First-principles data

crystal & theory & result \\
\hline
P4/nmm BaHfN2(001) on P-421m BaTe3(001) & r2SCAN+rVV10 & work of interfacial separation 0.580 J/m^2; shortest interfacial contact distance 3.32 angstrom; interface dipole potential -3.27 eV \\
SnSe(100) (Pnma) on top of SrNiF$_6$(11-20) (R-3m) & r2SCAN+rVV10 & work of interfacial separation 0.996 J/m^2; shortest interfacial contact distance 1.97 angstrom; interface dipole potential -3.04 eV \\
P42/mnm SnO2(110) on Pm-3m SrTiO3(110) & r2SCAN+rVV10 & work of interfacial separation 1.05 J/m^2; shortest interfacial contact distance 2.03 angstrom; interface dipole potential 1.02 eV \\
ScGe(001) (Cmcm) on top of NiGe(101) (Pnma) & r2SCAN+rVV10 & work of interfacial separation 2.36 J/m^2; shortest interfacial contact distance 2.29 angstrom; work function of ScGe minus that of NiGe -1.04 eV \\